Simulation summary

[LAK on r2SCAN geometries] amorphous In-Ga-Zn oxide (In:Ga:Zn = 4:1:1), Zn atom (neighbours O at 1.91, 1.97 and 1.99 Å; H at 1.73 Å; nearest metal In at 2.95 Å; 1.73 Å from the defect) at interstitial H (charge -1; as H on metal; nearest metals Zn at 1.7 Å, In at 1.9 Å, In at 3.1 Å, Zn at 3.2 Å and In at 3.2 Å) (remark: such values missed their lab check; a learned potential made the glass; usually not the lowest form at this charge): nuclear quadrupole coupling constant C_Q of ⁶⁷Zn = -19.6 MHz, asymmetry parameter of the nuclear quadrupole interaction = 0.74